DFT results

BaCuPt$_2$Zn$_4$ (space group No. 166) / r²SCAN / colour CIELAB (L*): 86 / colour CIELAB (a*): 0.00 / colour CIELAB (b*): 10 / colour CIELAB (C*): 10
Mn$_2$S$_6$V (space group No. 12) / r2SCAN+rVV10 / log moment slope with log volume: 0.31 / hydrostatic bulk modulus: 30.8 GPa
AgZnIn2 (space group Amm2) / r²SCAN / elastic constant (C44): 17.0 GPa / elastic constant (C55): 30.4 GPa / elastic constant (C66): 26.0 GPa
LaNi2Zn5 (space group Immm) / r²SCAN / states at the Fermi level per eV per atom of its element (La 5d): 0.91 / states at the Fermi level per eV per atom of its element (La 4f): 0.11 / states at the Fermi level per eV per atom of its element (Ni 3d): 0.50 / states at the Fermi level per eV per atom of its element (Zn 3d): 0.009
Rb$_2$Se$_2$SnTe (space group No. 2) / r2SCAN+rVV10 / electrons per atom (filled shells, Rb 4p): 6.0 / band centre from the valence band top (filled shells, Rb 4p): -10.55 eV / electrons per atom (filled shells, Sn 5s): 1.3 / band centre from the valence band top (filled shells, Sn 5s): -7.64 eV / electrons per atom (filled shells, Sn 5p): 2.1 / electrons per atom (filled shells, Te 5s): 1.8
La$_6$S$_3$Se$_2$Si (space group No. 12) / r2SCAN+rVV10 / reflectance (450 nm): 22 % / reflectance (550 nm): 24 % / reflectance (633 nm): 30 % / reflectance (650 nm): 31 %
Ba$_4$LiO$_{12}$Sb$_3$ (space group No. 229) / r²SCAN / distance to the next valence band: 0.00 eV
Co$_4$MgO$_{28}$P$_8$ (space group No. 1) / r2SCAN+U / elastic constant (C11): 114 GPa / elastic constant (C12): 29.8 GPa / elastic constant (C13): 27.5 GPa / elastic constant (C22): 83.3 GPa / elastic constant (C23): 50.0 GPa / elastic constant (C33): 149 GPa
Cl$_3$GaLi (space group No. 62) / r²SCAN / energy above hull: 0.0 meV/atom / cohesive energy: 3.24 eV/atom / density: 2.69 g/cm³
Cu$_2$PtZn$_6$ (space group No. 164) / r²SCAN / nearest neighbours (Zn–Zn): 2.52 Å / nearest neighbours (Cu–Zn): 2.54 Å / nearest neighbours (Pt–Zn): 2.58 Å
CFe$_2$MnTa (space group No. 123) / r²SCAN / mean Bader basin volume (Ta): 14.3 Å³ / mean Bader basin volume (Mn): 11.0 Å³ / mean Bader basin volume (Fe): 11.1 Å³ / mean Bader basin volume (C): 8.5 Å³
Co$_7$La$_3$Ni$_2$ (space group No. 166) / r²SCAN / shear modulus: 33.9 GPa / Young's modulus: 91.7 GPa / Poisson ratio: 0.35 / density: 8.42 g/cm³ / hydrostatic bulk modulus: 103 GPa / universal anisotropy index: 0.63
Fe5Si3O12 (space group Cc) / r2SCAN+U / bulk modulus: 163 GPa
Ba$_3$Nb$_{16}$O$_{23}$ (space group No. 65) / HSE06 / calculated band gap: 0.00 eV
CoFe$_2$Pt$_5$ (space group No. 55) / r²SCAN / volume: 14.2 Å³ per atom
TlBrCl4 (space group C2/c) / r2SCAN+rVV10 / energy above hull: 43 meV/atom / cohesive energy: 2.14 eV/atom / density: 3.61 g/cm³ / formation energy with spin-orbit coupling: -0.612 eV/atom
AuLaSc (space group No. 129) / r²SCAN / absorption of a small sphere in water (400 to 700 nm): 20 μm²/μm³ / absorption of a small sphere in water (700 to 1350 nm): 5.6 μm²/μm³
CaAu2Zn6 (space group P4/mmm) / r²SCAN / interband ε2 (0.5 eV): 85 / interband ε2 (0.75 eV): 73 / interband ε2 (1 eV): 42 / interband ε2 (1.25 eV): 26 / interband ε2 (1.5 eV): 21 / interband ε2 (2 eV): 15
FeGe$_2$LaRu (space group No. 119) / r²SCAN / quadrupole coupling size (Ge): 40.6 MHz / highest NQR line (Ge): 6.76 MHz
BaMn2O(PO4)2 (space group C2) / r2SCAN+U / magnetisation: 0.50 T
Co$_2$MgY$_2$ (space group No. 127) / r²SCAN / mean Bader basin volume (Y): 17.4 Å³ / mean Bader basin volume (Mg): 13.7 Å³ / mean Bader basin volume (Co): 28.2 Å³
GeNb$_3$Si$_2$Ti$_3$ (space group No. 189) / r²SCAN / electrons per atom (filled shells, Ge 4p): 3.1 / band centre from the Fermi level (filled shells, Ge 4p): -3.55 eV / electrons per atom (filled shells, Si 3p): 3.0 / band centre from the Fermi level (filled shells, Si 3p): -3.56 eV
GdScSi (space group No. 139) / r²SCAN / electrons per atom (filled shells, Gd 5d): 2.2 / band centre from the Fermi level (filled shells, Gd 5d): -1.74 eV / electrons per atom (filled shells, Gd 4f): 7.0 / band centre from the Fermi level (filled shells, Gd 4f): -5.32 eV / electrons per atom (filled shells, Sc 3d): 1.8 / band centre from the Fermi level (filled shells, Sc 3d): -1.58 eV
AgCl$_2$F$_4$Ir (space group No. 12) / r²SCAN / nearest neighbours (Ir–F): 1.91 Å / nearest neighbours (Ir–Cl): 2.29 Å / nearest neighbours (Ag–F): 2.50 Å